AlBi2FeO6 in I4/m by DFT (PBEsol) => DOS near E_F (about ±0.2 eV) 0.477 states/eV per atom, spin polarization P close to the Fermi level -97.90 %, highest spin magnetic moment among all atomic sites 0.864 μB
BiFeO6Pb2 in Fm-3m, under an applied pressure of 5 GPa by DFT (r2SCAN) (remark: not the ground state) => DOS near E_F (about ±0.2 eV) 0.146 states/eV per atom, spin polarization P close to the Fermi level 31.14 %, highest spin magnetic moment among all atomic sites 2.931 μB
CdSi3Sr in I4mm by LDA+SOC => DOS near E_F (about ±0.2 eV) 0.320 states/eV per atom
AgCoMo6 in Pm-3, under biaxial strain of +0.8% in the (001) plane by DFT (PBEsol) => DOS near E_F (about ±0.2 eV) 1.146 states/eV per atom, spin polarization P close to the Fermi level -21.46 %, highest spin magnetic moment among all atomic sites 0.869 μB, strain energy 2.963 meV atom⁻¹, average of the two in-plane principal stresses (tension taken as positive) 3.922 GPa
Ag3Co3Sn2 in R3m, ferromagnetic order by DFT (PBE) => DOS near E_F (about ±0.2 eV) 0.864 states/eV per atom, spin polarization P close to the Fermi level -51.82 %, highest spin magnetic moment among all atomic sites 1.734 μB
GePbSe4Sn, nanosheet by DFT (PBE) => DOS near E_F (about ±0.2 eV) 0.401 states/eV per atom
W2Mo5 in C2/m, at 5 GPa by DFT (r2SCAN) => DOS near E_F (about ±0.2 eV) 0.522 states/eV per atom
AsBrCaTi in Pmm2 by DFT (r2SCAN) => DOS near E_F (about ±0.2 eV) 0.347 states/eV per atom, mean carrier speed at the Fermi energy 4.059 10⁵ m/s, spin polarization P close to the Fermi level 88.24 %, highest spin magnetic moment among all atomic sites 1.587 μB
PtSiTi in F222 by DFT (PBE) => DOS near E_F (about ±0.2 eV) 0.861 states/eV per atom
CoCuPtRu in P4mm by r²SCAN+rVV10 => DOS near E_F (about ±0.2 eV) 0.962 states/eV per atom, mean carrier speed at the Fermi energy 3.405 10⁵ m/s, spin polarization P close to the Fermi level 15.14 %, highest spin magnetic moment among all atomic sites 1.773 μB
GaGe2SbTe5 in P3m1, under biaxial strain of -1% in the (0001) plane by TPSS => DOS near E_F (about ±0.2 eV) 0.302 states/eV per atom
PtSi4Ti3 in Pm, under biaxial strain of +1% in the (001) plane by DFT (PBE) => DOS near E_F (about ±0.2 eV) 0.641 states/eV per atom
TiNbO4 in Cmmm by AM05 => DOS near E_F (about ±0.2 eV) 0.594 states/eV per atom
C2Si2SnZr in Imm2, lattice fixed to that of GeSi2C2Sn by DFT (PBEsol) => DOS near E_F (about ±0.2 eV) 0.586 states/eV per atom
AgAl3 in Cmmm, on the lattice of CuAl3 by DFT (PBE) => DOS near E_F (about ±0.2 eV) 0.344 states/eV per atom, intraband plasma frequency ω_p (isotropic average) 9.511 eV, bulk resistivity × MFP, directional mean 6.925 10⁻¹⁶ Ω m²
face-centered cubic platinum by DFT (PBE) => DOS near E_F (about ±0.2 eV) 1.872 states/eV per atom, mean carrier speed at the Fermi energy 4.127 10⁵ m/s, polycrystalline shear modulus in the Voigt-Reuss-Hill approximation 55.48 GPa, isotropic Young's modulus in the Voigt–Reuss–Hill (VRH) scheme 155.0 GPa, elastic stiffness constant C11 309.5 GPa, elastic stiffness constant C12 219.8 GPa [experimental value: shear modulus 60.4 GPa (polycrystal), Young's modulus 170 GPa (fcc, 293 K), C11 346.7 GPa (single crystal, 300 K), C12 251 GPa (fcc)]